First-principles data

AuAg$_9$InSb (space group Pm) by PBEsol -> average DOS within approximately ±0.4 eV of the Fermi level 0.265 states/eV per atom
GaAlAs2 (space group P3m1), +1% biaxial strain in the (0001) plane by SevenNet-0+D3(BJ) (machine-learned potential) (remark: without LO-TO splitting) -> highest optical phonon frequency at Γ 301 cm-1
MgPbS$_2$ (space group Pmmn) by PBEsol -> formation enthalpy -0.95 eV per atom
TaNbTiN$_3$ (space group P$\bar{6}$2c) by PET-OMat-S (machine-learned potential) -> volume 11.2 Å3/atom